First-principles data

HSE06 hybrid DFT run on wurtzite AlN in P63mc, Ca on Al's site next to a vacancy of N, charge -1, spin 1/2, about C1 symmetry, nucleus: N with 4 Al at 1.86 to 1.91 Å, 4.91 Å from the atom with the most spin finished: ¹⁴N principal hyperfine coupling constant (smallest in magnitude) = 20.2 MHz, ¹⁴N A-tensor eigenvalue of intermediate magnitude = 20.5 MHz, largest-magnitude principal component of the nitrogen-14 hyperfine interaction = 27.2 MHz, core spin-polarisation contribution to the ¹⁴N Fermi contact term = -1.82 MHz
HSE06 hybrid DFT run on h-BN in P63/mmc, aluminum-beryllium pair (Al_B–Be_B), at the measured lattice, charge 0, spin 1/2, about C1 symmetry, nucleus: N with 3 B at 1.43 to 1.47 Å, 2.46 Å from the atom with the most spin finished: ¹⁴N principal hyperfine coupling constant (smallest in magnitude) = 1.14 MHz, ¹⁴N A-tensor eigenvalue of intermediate magnitude = 1.51 MHz, largest-magnitude principal component of the nitrogen-14 hyperfine interaction = 5.93 MHz, core spin-polarisation contribution to the ¹⁴N Fermi contact term = -1.44 MHz